With rVV10, we obtain for C20H8S2 (No. 14) a calculated VBM–CBM gap of 1.82 eV. Calculations on Cs4Au2PBi (No. 38) with DFT (r2SCAN) yield a formation energy from the elements of -0.57 eV/atom. Calculations on PtCo2CuAl4 (R-3m) with DFT (r2SCAN) yield an average volume per atom of 12.4 A^3/atom. Calculations on ordered Mg0.25Zn0.75Po (No. 215) with r2SCAN+SOC yield an average volume per atom of 33.4 A^3/atom. With MACE-MPA-0 (machine-learned potential), we obtain for Zn2SeO (No. 115) a formation energy from the elements of -1.03 eV/atom. Calculations on HfSi (No. 216) with DFT (PBEsol) yield a total energy with respect to the Pnma structure of 1492 meV per atom. With PET-MAD-S 1.6+D3(BJ) (machine-learned potential), we obtain for CuBSi4N4 (P-43m) an average volume per atom of 23.7 A^3/atom. Calculations on Ba2AgSbO6 (No. 87) (-1.2% strain applied along the [001] axis) with DFT (PBEsol) (remark: doubtful: two programs disagree under PBEsol) yield a hole conductivity effective mass (directional harmonic mean) of 2.248 m₀. With DFT (PBEsol), we obtain for FeGa6Ge2 (No. 189) a theoretical density of 7.031 g/cc, a ⟨d_NN⟩ of 2.507 Å, a lattice parameter a of 6.844 Å, a c of 3.606 Å and a d_avg (Ga site to first-shell neighbours) of 2.712 Å. With DFT (r2SCAN), we obtain for ZrTi3B2 (P-1) a N(E) within ~0.4 eV of E_F of 0.690 states/eV per atom. Calculations on Mg4NiRhPt2Sb4 (No. 23) with DFT (r2SCAN) yield a N(E) within ~0.4 eV of E_F of 0.479 states/eV per atom. Calculations on NaInTiF6 (No. 149) with DFT (r2SCAN) yield an average volume per atom of 17.0 A^3/atom.